Simulation summary

At the GGA-PBEsol level, CdLi2Te2 [P2_1/m, #11] (under 0.5 GPa) shows a V/N of 25 Å^3/atom. At the GGA-PBEsol level, Ag3Cu3Ti2 [Pmm2, #25] shows a density of states N(E) averaged over approximately E_F ± 0.2 eV of 0.695 states/eV per atom. According to PBEsol+DMFT, Sn2InFe3 [P6/mmm, #191] has a largest persistent d-electron local moment in the paramagnet of 1.539 μ_B, a max. d-shell μ_inst of 2.167 μ_B and a quasiparticle mass enhancement of 3.937. According to r2SCAN meta-GGA, Cu4Sc3Si4 [Immm, #71] has a V/N of 15 Å^3/atom.